First-principles data

1. Hf$_3$ZrSe$_7$Te [P3m1, no. 156], substitutional Cl on the Se site (site 5 of 7), 1 in 21: r2SCAN+D3(BJ) a 3.760 Å, unit cell dimension c 25.16 Å, average distance from the dopant site to its 3 nearest neighbors 2.708 Å, atomic volume change ΔΩ/Ω$_0$ -0.576 %
2. BaLaAuTe$_3$ [Cmcm, no. 63], substitutional Mg on the Au site, 1 in 6: r2SCAN a 4.583 Å, b-axis lattice constant 15.27 Å, unit cell dimension c 11.92 Å, average distance from the dopant site to its 4 nearest neighbors 2.774 Å, atomic volume change ΔΩ/Ω$_0$ 0.781 %
3. Sr$_2$GeO$_4$ [P2$_1$/c, no. 14], substitutional S on the O site (site 1 of 4), 1 in 16: HSE06 a 6.040 Å, b-axis lattice constant 7.294 Å, unit cell dimension c 11.51 Å, mean distance between the dopant and the closest atom 2.157 Å, atomic volume change ΔΩ/Ω$_0$ 4.912 %
4. Fe3InSn2 [Cmmm]: r2SCAN (remark: not the ground state) a 5.312 Å, b-axis lattice constant 9.205 Å, unit cell dimension c 4.455 Å, volumetric mass density 7.925 g/cm3, average nearest-neighbour interatomic distance 2.672 Å, average nearest-neighbor distance around Sn (CN = 6) 2.704 Å
5. InAl$_4$P$_4$As [R3m, no. 160]: HSE06 a 3.959 Å, unit cell dimension c 48.55 Å, volumetric mass density 3.187 g/cm3, average nearest-neighbour interatomic distance 2.394 Å, shortest nearest-neighbor distance 2.355 Å
6. Li$_4$BaAs$_2$ [R$\bar{3}$m, no. 166]: HSE06 a 4.460 Å, unit cell dimension c 24.99 Å, volumetric mass density 3.644 g/cm3, average nearest-neighbour interatomic distance 2.716 Å, shortest nearest-neighbor distance 2.590 Å
7. Mg3Y3CuZn2 [P-62m]: r2SCAN a 7.476 Å, unit cell dimension c 4.135 Å, volumetric mass density 4.431 g/cm3, average nearest-neighbour interatomic distance 2.880 Å, shortest nearest-neighbor distance 2.738 Å
8. Co$_2$As [P$\bar{6}$2m, no. 189]: PBEsol a 5.903 Å, unit cell dimension c 3.472 Å [measured: a = 6.066, c = 3.557 Å (Fe2P type)]